Calculated properties

formula	case	method	remark	electron-impact ionization rate coefficient (Maxwellian electrons, kT = 2 eV) [m³/s]	electron-impact ionization rate coefficient (Maxwellian electrons, kT = 3 eV) [m³/s]	electron-impact ionization rate coefficient (Maxwellian electrons, kT = 5 eV) [m³/s]	electron-impact ionization rate coefficient (Maxwellian electrons, kT = 10 eV) [m³/s]
gaseous SnFI	name: fluoroiodotin	binary-encounter-Bethe (BEB) theory on Hartree-Fock orbitals with an ωB97M-V threshold	not checked against measurements	5e-16	3.5e-15	2e-14	8.5e-14
gaseous nPrSH	name: 1-propanethiol	binary-encounter-Bethe (BEB) theory on Hartree-Fock orbitals with an ωB97M-V threshold	not checked against measurements	3.4e-16	2.6e-15	1.6e-14	8.4e-14
gaseous SiHF2	name: difluorosilyl radical	binary-encounter-Bethe (BEB) theory on Hartree-Fock orbitals with an ωB97M-V threshold	not checked against measurements	9.9e-17	7.1e-16	4.6e-15	2.6e-14
gaseous IrI(CO)3	name: tricarbonyliodoiridium	binary-encounter-Bethe (BEB) theory on Hartree-Fock orbitals with an ωB97M-V threshold	not checked against measurements; Hartree-Fock's electronic state may differ from DFT's	7.8e-16	5.1e-15	2.8e-14	1.3e-13
gaseous ZrCl(NH2)3	name: triamidochlorozirconium	binary-encounter-Bethe (BEB) theory on Hartree-Fock orbitals with an ωB97M-V threshold	not checked against measurements; Hartree-Fock's electronic state may differ from DFT's	3.5e-16	3e-15	2e-14	1e-13
gaseous Si(nPr)(OMe)3	name: trimethoxy(propyl)silane	binary-encounter-Bethe (BEB) theory on Hartree-Fock orbitals with an ωB97M-V threshold	not checked against measurements	2.6e-16	2.7e-15	2.2e-14	1.3e-13
gaseous Sb(vinyl)	name: vinylantimony	binary-encounter-Bethe (BEB) theory on Hartree-Fock orbitals with an ωB97M-V threshold	not checked against measurements	7.9e-16	4.6e-15	2.2e-14	8.9e-14
gaseous Bi(SiH3)3	name: tris(silyl)bismuth	binary-encounter-Bethe (BEB) theory on Hartree-Fock orbitals with an ωB97M-V threshold	not checked against measurements	9.7e-16	6.6e-15	3.6e-14	1.6e-13
gaseous Sb(OEt)3	name: triethoxoantimony	binary-encounter-Bethe (BEB) theory on Hartree-Fock orbitals with an ωB97M-V threshold	not checked against measurements	3.5e-16	3.3e-15	2.4e-14	1.4e-13
gaseous CrO	name: chromium monoxide	binary-encounter-Bethe (BEB) theory on Hartree-Fock orbitals with an ωB97M-V threshold	not checked against measurements; Hartree-Fock's electronic state may differ from DFT's	3.3e-16	1.8e-15	8.8e-15	3.7e-14
gaseous CoCl(CO)3	name: tricarbonylchlorocobalt	binary-encounter-Bethe (BEB) theory on Hartree-Fock orbitals with an ωB97M-V threshold	not checked against measurements; Hartree-Fock's electronic state may differ from DFT's; a ground state's spin is unsure	2.3e-16	1.9e-15	1.3e-14	7.2e-14
gaseous SnH3(SH)	name: trihydrido(sulfanyl)tin	binary-encounter-Bethe (BEB) theory on Hartree-Fock orbitals with an ωB97M-V threshold	not checked against measurements	3.3e-16	2.6e-15	1.6e-14	7.6e-14
gaseous AlMe2(CH2tBu)	name: dimethyl(neopentyl)aluminium	binary-encounter-Bethe (BEB) theory on Hartree-Fock orbitals with an ωB97M-V threshold	not checked against measurements	4.5e-16	3.9e-15	2.7e-14	1.5e-13
gaseous TiCl2(NEt2)	name: dichloro(diethylamido)titanium	binary-encounter-Bethe (BEB) theory on Hartree-Fock orbitals with an ωB97M-V threshold	not checked against measurements; Hartree-Fock's electronic state may differ from DFT's	4.5e-16	3.7e-15	2.5e-14	1.4e-13
gaseous HfO(OH)2	name: dihydroxooxohafnium	binary-encounter-Bethe (BEB) theory on Hartree-Fock orbitals with an ωB97M-V threshold	not checked against measurements; Hartree-Fock's electronic state may differ from DFT's	2e-16	1.7e-15	1.1e-14	6e-14
gaseous PbI4	name: lead tetraiodide	binary-encounter-Bethe (BEB) theory on Hartree-Fock orbitals with an ωB97M-V threshold	not checked against measurements; too low, as an outer core shell is left out	1.6e-15	1.1e-14	6e-14	2.4e-13